First-principles data

| Formula | Symmetry | System | Functional | Remark | Result |
|---|---|---|---|---|---|
| CdSn₅O₆ | Pmm2 | S dopant on an O site (S_O) (site 1 of 4), 1 out of 12 | rVV10 | - | density of states within about 0.4 eV of the Fermi level 0.084 states/eV per atom |
| Zn₂SSe | P3m1 | neutral Zn vacancy defect (v_Zn) (site 2 of 6), calculated in a cell of 36 atoms | LDA | doubtful | net spin moment of the cell 0.452 μB; largest spin moment on one atom 0.075 μB |